1. reaction Rh(acac)(CO)2(g) + 3/2 Al(CH3)3(g) → Rh(s) + 3/2 Al(acac)(CH3)2(g) + 1/8 Hacac(g) + 3/8 CO2(g), Hacac: acetylacetone (enol), acac: acetylacetonate: CCSD(T) with measured sublimation enthalpies ΔH_298K for the reaction -4.18 eV
2. reaction 1/3 [MoF5]3(g) + 5 HCOOH(g) → Mo(s) + 5 CO2(g) + 5/2 H2(g) + 5 HF(g): ωB97M(2) with measured sublimation enthalpies (remark: the same calculation in ωB97M-V missed its lab check) ΔH_298K for the reaction -0.29 eV
3. the reaction Ru(MeCp)2(g) + 6 N2H4(g) → Ru(s) + 12 HCN(g) + 13 H2(g): CCSD(T) with measured sublimation enthalpies ΔH_298K for the reaction 8.72 eV